crystal  case  method  remark  WF of the uncoated surface [eV]
pristine (111) facet of Cu  ordered monolayer of the carboxylic acid C5H10O2 (R-COOH → RCOO* + ½ H2, R = butyl), 4.55 molecules per nm², 1 per cell  optB88-vdW on rev-vdW-DF2 geometries  not checked against measurements; noisy by about 0.05 eV  5.09
bare Mo(110)  ordered monolayer of the carboxylic acid C13H10O2 (R-COOH → RCOO* + ½ H2, R = biphenyl-4-yl), 4.09 molecules per nm², 2 per cell  optB88-vdW on rev-vdW-DF2 geometries  not checked against measurements; noisy by about 0.05 eV  4.85